r²SCAN gives D019 Ti₃Ga a density of 5.48 g/cm³, an energy above competing phases of -7 meV/atom, a cohesive energy of 4.57 eV/atom and a states at Fermi level of 0.60 per eV per atom.
r2SCAN+D4 predicts that NbHS₂ (P6₃/mmc) has a density of 4.27 g/cm³ and an energy above competing phases of -19 meV/atom.
r2SCAN+rVV10 gives LiPtSb (F4̄3m) a density of 9.41 g/cm³, a cohesive energy of 4.14 eV/atom and a states at Fermi level of 0.44 per eV per atom.
r²SCAN predicts that lithium hydride (P6₃/mmc) has a density of 0.81 g/cm³ and an energy above competing phases of 27 meV/atom. Measurements on LiH (Fm-3m) find a density of 0.77 g/cm³ (293 K, approximate).
r²SCAN predicts that NaAlSe₂ (I4/mcm) has a density of 3.74 g/cm³, an energy above competing phases of 24 meV/atom and a cohesive energy of 3.64 eV/atom.
r²SCAN predicts that Na4Al3Ge3O12Cl (P-43n) has a density of 2.79 g/cm³, an energy above competing phases of -12 meV/atom and a cohesive energy of 5.12 eV/atom.
r2SCAN+rVV10 predicts that K3AuTe2 (C2/c) has a density of 4.16 g/cm³ and a cohesive energy of 2.87 eV/atom.
r2SCAN+rVV10 predicts that Ag5SbSe4Br2 (Amm2) has a density of 6.20 g/cm³, an energy above competing phases of 28 meV/atom and a cohesive energy of 2.94 eV/atom.
r2SCAN+rVV10 predicts that TlVOF4 (C2) has a density of 5.53 g/cm³ and a cohesive energy of 4.67 eV/atom.
r²SCAN gives K2SrCu (Cmcm) a density of 1.87 g/cm³, a cohesive energy of 1.83 eV/atom and a states at Fermi level of 0.592 per eV per atom.
r²SCAN gives KNbTe2 (P63/mmc) a density of 5.66 g/cm³ and a cohesive energy of 3.74 eV/atom.
r²SCAN predicts that LiHg(BF₄)F₂ (P1) has a density of 4.29 g/cm³ and a cohesive energy of 4.11 eV/atom.
r²SCAN predicts that Sc2Ir3AgCd2 (P4/mmm) has a density of 12.14 g/cm³, an energy above competing phases of 80 meV/atom, a cohesive energy of 4.84 eV/atom and a states at Fermi level of 0.34 per eV per atom.
r2SCAN+D4 gives hexagonal lithium antimonide (P6₃/mmc) a density of 3.20 g/cm³, an energy above competing phases of 133 meV/atom and a states at Fermi level of 0.10 per eV per atom. When it is measured, the density is 2.98 g/cm³ (α, Na3As type, X-ray density).
r²SCAN predicts that Zr₃ReIn₂ (P4/mmm) has a density of 9.14 g/cm³ and a states at Fermi level of 0.447 per eV per atom.
r²SCAN predicts that CaMg2GaN3 (Cm) has a density of 3.53 g/cm³, an energy above competing phases of 105 meV/atom and a cohesive energy of 4.04 eV/atom.